Q: What does Stillinger-Weber (force field) give for Hg1 S1 Se4 Zn4 (No. 160) (remark: without LO-TO splitting)?
A: The top optical phonon is 431 cm-1.

Q: What does GGA-PBEsol give for ordered Ta0.5Nb0.5Mo4 (No. 2)?
A: The energy of formation is -0.09 eV/atom.

Q: What does mBEEF give for Hf1 S5 Se1 Zr2 (No. 156) (remark: doubtful: it includes the strain energy of another functional's geometry)?
A: The energy of formation is -1.67 eV/atom.

Task: estimate the optB88-vdW result for Ca2 Co3 Fe1 P2 Si2 (No. 5) (biaxially strained by +1.2% in the (001) plane).
Answer: density of states within about 0.2 eV of the Fermi level 0.503 states/eV per atom, energy relative to the unstrained cell 2.988 meV/atom and mean in-plane stress, positive in tension 2.567 GPa

Task: estimate the r²SCAN result for enargite-type Cu3PS4 (biaxially strained by -1.5% in the (010) plane).
Answer: longest distance from S to its first shell of neighbours 2.298 Å and strain normal to the (010) plane 1.355 %

Q: What does r²SCAN give for RuRh2Pt (I-4m2)?
A: The density of states within about 0.2 eV of the Fermi level is 1.169 states/eV per atom, the mean Fermi velocity is 4.613 10⁵ m/s, the Drude plasma energy (mean over directions) is 7.734 eV, the Drude plasma energy (in the basal plane) is 8.096 eV, the Drude plasma energy (along c) is 6.954 eV and the resistivity times mean free path, ρλ (mean over directions) is 4.622 10⁻¹⁶ Ω m².

Task: estimate the r²SCAN result for Cd1 Pb2 S5 Sn2 (No. 166).
Answer: volume 24.5 Å³/atom

Task: estimate the HSE result for InAl2NP2 (Cm).
Answer: bulk modulus 104 GPa

Task: estimate the HSE result for Bi1 La1 O2 Se1 (No. 11).
Answer: mean distance from Se to its 11 nearest neighbours 3.375 Å

Task: estimate the HSE result for F2 La1 Lu3 N2 Se2 (No. 8) (biaxially strained by +1% in the (010) plane).
Answer: calculated smallest direct gap 2.646 eV

Task: estimate the GGA-PBEsol result for O3 Pd1 Sr1 (No. 12) (biaxially strained by +2% in the (010) plane) (remark: without LO-TO splitting).
Answer: top optical phonon 603 cm-1

Task: estimate the AM05 result for Mo2 V1 W3 (No. 123) (same cell size and shape as VNb2W3).
Answer: density of states within about 0.2 eV of the Fermi level 0.486 states/eV per atom

Task: estimate the GGA-PBEsol result for As2 Ga1 In2 Sb1 (No. 156) (+0.8% strain applied along the [0001] axis).
Answer: density of states within about 0.2 eV of the Fermi level 0.071 states/eV per atom, energy relative to the unstrained cell 0.510 meV/atom and uniaxial stress, positive in tension 0.713 GPa

Task: estimate the TM result for ordered NbGa0.5Al1.5 (No. 166).
Answer: energy of formation -0.33 eV/atom

Task: estimate the r²SCAN result for Ba1 O4 Y2 (No. 227).
Answer: lattice constant a 9.956 Å, density 5.103 g/cm³, mean distance to the nearest neighbour 2.332 Å, shortest distance from O to its first shell of neighbours 2.303 Å and longest distance from O to its first shell of neighbours 2.510 Å

Q: What does LDA give for TaHf2W3 (P4/mmm)?
A: The energy of formation is 0.06 eV/atom.